Within HSE, orthorhombic Co3Ga2Ge in Cmmm, #65 is found to have an electronic density of states near the Fermi level (within about 0.4 eV) of 0.260 states/eV per atom, a spin polarization around the Fermi energy of -9.01 % and a maximum atom-resolved spin moment of 1.016 μB.
Within r²SCAN, monoclinic CoNi5 in P2/m, #10 is found to have an electronic density of states near the Fermi level (within about 0.4 eV) of 1.085 states/eV per atom, a spin polarization around the Fermi energy of -75.09 % and a maximum atom-resolved spin moment of 1.953 μB.
L10 VIr was studied in TM, where its electronic density of states near the Fermi level (within about 0.4 eV) equals 1.057 states/eV per atom.
Within r²SCAN+rVV10, MoPt6Ni5 in Cmmm is found to have an electronic density of states near the Fermi level (within about 0.4 eV) of 0.947 states/eV per atom, a spin polarization around the Fermi energy of -43.31 % and a maximum atom-resolved spin moment of 0.879 μB.
Within vdW-DF3-opt2, trigonal Ti4Nb3Pt2 in P-3m1, #164 is found to have an electronic density of states near the Fermi level (within about 0.4 eV) of 0.754 states/eV per atom.
Within GGA-PBEsol, In substituting for Si in LaZnSi in P63/mmc (1 in 12) is found to have an electronic density of states near the Fermi level (within about 0.4 eV) of 0.668 states/eV per atom.
Within r²SCAN+rVV10, monoclinic Mg2RuCoSb2 in C2/c, #15 is found to have an electronic density of states near the Fermi level (within about 0.4 eV) of 0.499 states/eV per atom, a spin polarization around the Fermi energy of 2.59 % and a maximum atom-resolved spin moment of 0.917 μB.
Bi at the Ta position (Bi_Ta) in rhombohedral TaS2 in R-3m, #166 (1 out of 8) was studied in r²SCAN+D3(BJ), where its electronic density of states near the Fermi level (within about 0.4 eV) equals 0.424 states/eV per atom.
A neutral Y-site vacancy (V_Y) (next to 3 Se and 3 Te) in monoclinic Y6Te3Se2 in C2/m, #12 (simulation box of 33 atoms) was studied in v2-sregTM, where its electronic density of states near the Fermi level (within about 0.4 eV) equals 0.634 states/eV per atom.
Within r²SCAN, tetragonal Nb4Cu8Al3Ga in I4/mmm, #139 is found to have an electronic density of states near the Fermi level (within about 0.4 eV) of 0.509 states/eV per atom and an E_mix (ref. NbCu2Al and NbCu2Ga, both P4/mmm) of -0.511 meV per atom.
Within r²SCAN, cubic Zr3VNi8Ga4 in Pm-3m, #221 is found to have an electronic density of states near the Fermi level (within about 0.4 eV) of 0.652 states/eV per atom and an E_mix (ref. VNi2Ga and ZrNi2Ga, both Fm-3m) of -14.33 meV per atom.
trigonal Mo2CuAl9 in P312, #149 was studied in GGA-PBEsol, where its electronic density of states near the Fermi level (within about 0.4 eV) equals 0.487 states/eV per atom.
Within rMS-RPBEl, trigonal HfTaSnS6 in P3m1, #156 is found to have an electronic density of states near the Fermi level (within about 0.4 eV) of 0.228 states/eV per atom.
Within vdW-DF3-opt1, SrGaBi in Pnma is found to have an electronic density of states near the Fermi level (within about 0.4 eV) of 0.201 states/eV per atom.
A neutral Hf antisite on the Ir site (Hf_Ir) in trigonal Sc2HfIr2 in P-3m1, #164 (simulation box of 45 atoms) was studied in DFT-LDA, where its electronic density of states near the Fermi level (within about 0.4 eV) equals 0.669 states/eV per atom.
Mo at the Fe position (Mo_Fe) in hexagonal Mn3Fe2Ge3 in P63/mcm, #193 (1 out of 8) was studied in r²SCAN, where its electronic density of states near the Fermi level (within about 0.4 eV) equals 0.439 states/eV per atom, its spin polarization around the Fermi energy equals -33.87 %, its net μ_spin per cell equals 56.72 μB and its maximum atom-resolved spin moment equals 3.599 μB.
tetragonal Zr2Ir3PtSi4 in P-4m2, #115 was studied in r²SCAN+rVV10, where its electronic density of states near the Fermi level (within about 0.4 eV) equals 0.361 states/eV per atom.
Within GGA-PBEsol, Cu at the Pt position (Cu_Pt) in rhombohedral Mg4Pt2PdAu in R-3m, #166 (1 out of 8) is found to have an electronic density of states near the Fermi level (within about 0.4 eV) of 0.333 states/eV per atom.
Within GGA-PBEsol, Cd at the Mg position (Cd_Mg) (14-fold site) in rhombohedral Mg4Rh2AuCu in R-3m, #166 (1 out of 16) is found to have an electronic density of states near the Fermi level (within about 0.4 eV) of 0.383 states/eV per atom.
Within HSE, orthorhombic YAuSi in Pnma, #62 is found to have an electronic density of states near the Fermi level (within about 0.4 eV) of 0.254 states/eV per atom.
tetragonal VFe6Ga in P4/mmm, #123 was studied in r²SCAN-L (remark: doubtful), where its electronic density of states near the Fermi level (within about 0.4 eV) equals 0.759 states/eV per atom, its spin polarization around the Fermi energy equals -27.21 % and its maximum atom-resolved spin moment equals 2.535 μB.
Within GGA-PBEsol, a neutral Zr-site vacancy (V_Zr) (site 1 of 3) in trigonal Zr10Si7 in P-31m, #162 (simulation box of 34 atoms) is found to have an electronic density of states near the Fermi level (within about 0.4 eV) of 0.609 states/eV per atom.
Cd at the Ga position (Cd_Ga) (site 2 of 4) in monoclinic In4Ga4N7As in Pm, #6 (25% Cd doping) was studied in SCAN, where its electronic density of states near the Fermi level (within about 0.4 eV) equals 0.101 states/eV per atom.
Within GGA-PBEsol, monoclinic Fe2Co3Ga in P2/m, #10 is found to have an electronic density of states near the Fermi level (within about 0.4 eV) of 0.693 states/eV per atom, a spin polarization around the Fermi energy of -40.18 % and a maximum atom-resolved spin moment of 2.723 μB.
A neutral S-site vacancy (V_S) (site 4 of 4) in orthorhombic ordered In1.5Ga1.5S4 in Imm2, #44 (simulation box of 28 atoms) was studied in r²SCAN (remark: doubtful: the average over energy may be far from the value at the Fermi level itself, and can even change the other way), where its electronic density of states near the Fermi level (within about 0.4 eV) equals 0.193 states/eV per atom.
Neutral interstitial Zn (Zn_i) in rhombohedral ordered CaMg0.5Zn1.5 in R-3m, #166 (simulation box of 24 atoms) was studied in GGA-PBEsol, where its electronic density of states near the Fermi level (within about 0.4 eV) equals 0.518 states/eV per atom.
Al at the Ga position (Al_Ga) (site 1 of 3) in orthorhombic Ca2IrPd3Ga4 in C222, #21 (1 out of 12) was studied in r²SCAN, where its electronic density of states near the Fermi level (within about 0.4 eV) equals 0.406 states/eV per atom.
Within r²SCAN, S substituting for Se (site 1 of 2) in Y5PtSe4 in Fmmm (1 in 12) is found to have an electronic density of states near the Fermi level (within about 0.4 eV) of 0.522 states/eV per atom.
Ir at the Nb position (Ir_Nb) (site 1 of 3) in hexagonal NbSe2 in P-6m2, #187 (1 out of 12) was studied in rVV10, where its electronic density of states near the Fermi level (within about 0.4 eV) equals 0.683 states/eV per atom.
orthorhombic V3WMn4 in Pmmm, #47 was studied in r²SCAN, where its electronic density of states near the Fermi level (within about 0.4 eV) equals 0.582 states/eV per atom.
Within WC, Pb substituting for V in C15 TaV2 in Fd-3m (1 in 16) is found to have an electronic density of states near the Fermi level (within about 0.4 eV) of 0.953 states/eV per atom.
Ag at the Sb position (Ag_Sb) (site 3 of 3) in δ-Sb2Te (4.17% Ag doping) was studied in vdW-DF3-opt2, where its electronic density of states near the Fermi level (within about 0.4 eV) equals 0.293 states/eV per atom.